formula & symmetry & case & theory & remark & result \\
\hline
hafnium titanium telluride (Hf$_2$TiTe$_6$) & P$\bar{3}$1m, No. 162 & - & rev-vdW-DF2 & - & volume 28.7 Å³ per atom \\
ZnMoO4 & P2/c & (110) surface, 7.2 Å film & r2SCAN meta-GGA & - & surface energy σ 0.67 J/m² \\
barium hafnium oxide (Ba$_2$HfO$_4$) & I4/mmm, No. 139 & (0 0 1) slab, 20.0 Å thick & revTPSS & - & ionization energy 3.72 eV \\
scandium niobium silicide (ScNbSi) & I4/mmm, No. 139 & (1 0 0) slab, 3.8 Å thick & HISS & - & work function Φ 3.43 eV \\
PdTl$_2$Br$_2$Cl$_4$(1 0 1) surface & I4/mmm, No. 139 & 11.3 Å thick & r2SCAN+rVV10 & - & electron affinity (EA) 5.82 eV \\
GaB$_3$N$_4$ & P$\bar{4}$3m, No. 215 & - & MACE-MPA-0+D3(BJ) (machine-learned potential) & - & shear modulus (VRH average) 201.9 GPa; Young's modulus E in the Hill approximation 497.5 GPa; maximum zone-centre phonon frequency ω$_{max}$ of the modelled cell 1036 cm^-1; formation energy referenced to the F$\bar{4}$3m phases of GaN and BN 319.3 meV per atom; ν (Hill average) 0.232; empirically predicted hardness H$_V$ 30.49 GPa \\
Pt-Hf-In compound Pt$_{12}$HfIn$_7$ & P3m1, No. 156 & distant pair & r2SCAN-L & doubtful: it includes the strain energy of another functional's geometry & pair binding energy (negative = bound) -0.323 eV \\
Sc-Zr-Al compound Sc$_2$ZrAl$_6$ & P6/mmm, No. 191 & neutral missing Zr atom, vs. pure elements, 54 atoms/cell & MS-B86bl & doubtful: it includes the strain energy of another functional's geometry & energy of formation 2.41 eV \\
In$_2$TiFCl$_4$ & P4/mmm, No. 123 & - & PBEsol+DMFT & - & largest persistent d-electron local moment in the paramagnet 0.979 μ_B; maximum instantaneous local moment of a d shell 1.328 μ_B \\
Mg-Y-Ni compound Mg$_2$YNi & - & film, in (001) orientation,, approximately 12 Å thick, indexed in the ordered unit cell, with In on the outermost Mg sites & r2SCAN meta-GGA & - & work function Φ 4.02 eV \\
In$_7$P$_2$Sb$_5$ & Cm, No. 8 & neutral missing In atom (site 7 of 7), calculated in a cell of 42 atoms & TM & doubtful & total spin magnetic moment of the cell 1 μ_B \\
Ti2Ru5Al3 & P2/m & (110) surface, 11.1 Å film & DFT (PBEsol) & - & work function Φ 3.90 eV \\